Simulation summary

At the PET-OMat-S (machine-learned potential) level, a neutral Ga vacancy (site 2 of 5) in Ga5AlP5Sb [Pmm2] (24-atom cell, from the pure elements) shows a formation energy of 3.97 eV.
At the PET-OMAD-S (machine-learned potential) level, the point defect V_Pt× (site 4 of 5) in Y₂Pt₈P [Cm, #8] (33-atom supercell, referenced to the pure elements) shows a formation energy of 1.66 eV.
According to HSE06, the point defect V_Mg× (site 1 of 2) in Mg₃Pb₄Se₇ [C2/m, #12] (42-atom supercell, referenced to the pure elements) (remark: doubtful: it includes the strain energy of another functional's geometry) has a formation energy of 3.59 eV.
At the PET-OMAD-S (machine-learned potential) level, the point defect Cu_Y× (next to 2 Cu and 5 Pd) in Y₄Pd₃Cu [Pmm2, #25] (32-atom supercell, referenced to the pure elements) shows a formation energy of 1.95 eV.
At the WC level, the point defect Ca_Sb× in CaSb [P6₃/mmc, #194] (Sb-rich case, periodic cell with 32 atoms) (remark: doubtful) shows a formation energy of 2.72 eV.
According to PBEsol, the point defect V_Co× in WCo₂Ni [P4/mmm, #123] (32-atom supercell, referenced to the pure elements) has a formation energy of 2.24 eV.
At the PET-OMat-S (machine-learned potential) level, the point defect Sb_Ga× (next to 4 P) in ordered GaP₀.₆₂₅Sb₀.₃₇₅ [R3, #146] (32-atom supercell, referenced to the pure elements) shows a formation energy of 0.74 eV.
At the PBEsol level, the point defect V_Ge× (site 1 of 2) in 4H-germanium carbide (C-rich case, periodic cell with 32 atoms) shows a formation energy of 7.15 eV.
At the r²SCAN+SOC level, the point defect V_Ta× (3-fold site) in Hf₂Ta₂C₃ [R3m, #160] (28-atom supercell, referenced to the pure elements) (remark: doubtful: it includes the strain energy of another functional's geometry) shows a formation energy of 4.42 eV.
At the vdW-DF2 level, a neutral Ta-on-Mo antisite (site 2 of 2) in Ta2Mo2S7Te [P3m1] (36-atom cell, from the pure elements) (remark: doubtful: it includes the strain energy of another functional's geometry) shows a formation energy of -0.44 eV.
According to r²SCAN+D3(BJ), a neutral Cd-on-Zn antisite (site 3 of 3) in Cd3HgZn3S7 [R3m] (42-atom cell, from the pure elements) (remark: doubtful: it includes the strain energy of another functional's geometry) has a formation energy of 0.14 eV.
According to r2SCAN, the point defect Pt_Hf× in Hf₂Pt₉Bi [P4/mmm, #123] (24-atom supercell, referenced to the pure elements) has a formation energy of 4.45 eV.